First-principles data

Within transition-state theory on ωB97M-V//r²SCAN+rVV10, the reaction N-H* + Ru(EtCp)2 → N-Ru(EtCp)* + EtCpH (Ru(EtCp)2 = bis(ethylcyclopentadienyl)ruthenium) at a full inhibitor layer of pivalic acid (bound by tBuCOOH + NH2* → C5H9O2* + NH3; 3.4 per nm²), less one molecule per cell, on amorphous Si₃N₄, surface groups: 4.3 NH₂/nm² + 4.3 NH/nm² (in-plane cell area 1.16 nm², pressure of the gas 10 Pa) (remark: not checked against measurements; a higher saddle may lie on the way; its edge-sharing tetrahedra may be unusually reactive; one patch of a glass that a learned potential made; the slab has a lower form; with estimated vibrations) is found to have an activation energy of the reaction from the adsorbed state, from the local Arrhenius slope at 250 °C of 4.29 eV, a common logarithm of the forward reaction rate coefficient (per second, from the adsorbed state) at 250 °C of -28.3, a base-10 logarithm of the reverse rate coefficient in s⁻¹ at 250 °C of 7.8 and a log10 of the reaction probability per impingement at T = 250 °C of -37.9.